| compound | space group | theory | result |
|---|---|---|---|
| InZnScY | F-43m | MS1 | DOS within ~0.2 eV of E_F 0.704 states/eV per atom; mean Fermi speed 3.334 10⁵ m/s |
| Cu4Ag5 | Fmmm | r2SCAN+D4 | DOS within ~0.2 eV of E_F 0.270 states/eV per atom |